Simulation summary

compound; space group; case; theory; remark; result
PbSb3OSe3SF; C2/m; -; HSE06+D3; -; calculated Eg 1.37 eV
Au5ZrSc4(101) surface; P4/m; -; r2SCAN meta-GGA; -; surface energy per unit area 1.44 J/m2
Zn2LiGeO3N; Pmn2_1; -; G0W0 from r²SCAN; -; "G₀W₀ onset energy for fast impact ionization by hot electrons 11.3 eV; calculated G₀W₀ bandgap Eg entering the impact ionisation rates 3.95 eV; onset of fast hole impact ionization (II) in one-shot GW 14.0 eV; G0W0 electron lifetime at 15 eV above the CBM 2.27 fs"
Ta4AlGd3O12(111) surface; Pm; -; r2SCAN meta-GGA; may be polar; surface energy per unit area 1.53 J/m2
Si2BP; I-42d; -; r2SCAN meta-GGA; -; total magnetic moment per atom 0.00 μB/atom
PtZnAg2O4; P2/m; temperature: 300, grain: 50; Boltzmann equation in r²SCAN; -; "average κL at 300 K (BTE, r2SCAN) 12.91 W m⁻¹ K⁻¹; minimum over directions of the lattice thermal conductivity κl at 300 K from r2SCAN Boltzmann transport 6.85 W m⁻¹ K⁻¹; κL,max/κL,min at 300 K (r2SCAN, BTE) 2.43; mean ratio of phonon line width to phonon frequency at 300 K (DFT-BTE, r2SCAN) 1.73 %; relative coherence contribution to the lattice thermal conductivity at 300 K (BTE, r2SCAN) 1.27 %; average lattice thermal conductivity at 300 K for a grain size of 50 nm (r2SCAN) 6.3 W m⁻¹ K⁻¹"
Zn2Au; Pnma; -; r²SCAN, from the Fermi surface; -; average plasma frequency 7.69 eV
copper(II) titanate; P2_1/c; -; r²SCAN+U; -; "max. atomic moment 0.67 μB; magnetization 0.00 T; energy of the lowest non-ferromagnetic order relative to the ferromagnetic state -20 meV per magnetic atom"
ZnSi2PN5; Cm; temperature: 300, grain: 20; Boltzmann equation in r²SCAN; -; "average κL at 300 K (BTE, r2SCAN) 47.74 W m⁻¹ K⁻¹; minimum over directions of the lattice thermal conductivity κl at 300 K from r2SCAN Boltzmann transport 34.73 W m⁻¹ K⁻¹; κL,max/κL,min at 300 K (r2SCAN, BTE) 1.87; mean ratio of phonon line width to phonon frequency at 300 K (DFT-BTE, r2SCAN) 0.51 %; relative coherence contribution to the lattice thermal conductivity at 300 K (BTE, r2SCAN) 0.25 %; average lattice thermal conductivity at 300 K for a grain size of 20 nm (r2SCAN) 10.8 W m⁻¹ K⁻¹"
Nb4C3N; Pm-3m; -; r2SCAN meta-GGA; -; "shear modulus 202 GPa; elastic modulus 500 GPa"
Ta2Zr3Hf2ZnO16(221) surface; P2_1; -; r2SCAN meta-GGA; -; surface energy per unit area 1.21 J/m2
InLiSb4; F222; temperature: 300; r²SCAN+rVV10; -; r2SCAN BTE lattice thermal conductivity along c at 300 K 3.34 W m⁻¹ K⁻¹